4H-SiC, native C interstitial (C(i)), 4H polytype, charge 0, spin 1, about Cs symmetry, nucleus: Si with 4 C at 1.78 to 1.88 Å, 2.56 Å from the atom with the most spin by r²SCAN on HSE06 geometries -> atomic spin population (Voronoi partitioning) 0.073 electrons
diamond cubic Si in Fd-3m, Au on Si's site, charge 0, spin 1/2, about C1 symmetry, nucleus: Si with 4 Si at 2.35 to 2.36 Å, 5.96 Å from the atom with the most spin by HSE06 hybrid DFT (remark: not the lowest state that a search found; the ground state is unsure) -> atomic spin population (Voronoi partitioning) 0.030 electrons, Ns↑ − Ns↓ in the atom's PAW sphere 0.002 electrons, PAW-sphere p spin population of the atom 0.010 electrons, Nd↑ − Nd↓ in the atom's PAW sphere 0.002 electrons
beta-Si3N4 in P63/m, Si on N's site, charge 0, spin 1/2, on the N site with 3 Si at a mean 1.73 Å, about C3h symmetry, nucleus: Si with 3 Si at 2.12 Å, part of the defect and with the most spin by r²SCAN on HSE06 geometries (remark: this charge is never the stable one) -> atomic spin population (Voronoi partitioning) 0.569 electrons
m-HfO2, O monovacancy (V(O)), charge -2, spin 1, on the O site with 4 Hf at a mean 2.20 Å, about C1 symmetry, nucleus: Hf with 6 O at 2.09 to 2.25 Å, 3.25 Å from the atom with the most spin by PBEsol on HSE06 geometries (remark: the ground state is unsure) -> atomic spin population (Voronoi partitioning) 0.255 electrons